Computed values

| Formula | System | Theory | Remark | Fermi level above the amorphous ZrO2 VBM at which charge states +1 and 0 have equal formation energy [eV] |
|---|---|---|---|---|
| O vacancy with added F near the amorphous ZrO2/amorphous Al2O3 interface | at a depth of 0.9 Å in amorphous Al2O3 from interface 1 | HSE06 hybrid DFT | one site in one model; the glass itself may hold the carrier; this method missed its lab check | 4.70 |